DFT results

Task: estimate the ωB97M-V//ωB97X-D3(BJ) result for gaseous Co(NO) (name: nitrosylcobalt) (remark: a ground state's spin is unsure; spin-contaminated; lacks the spin-orbit correction).
Answer: Co 4s weight in the hole orbital created by vertical ionization 51 %, Co 3d weight in the hole orbital created by vertical ionization 42 % and rms radius of the hole orbital for vertical ionization 1.4 Å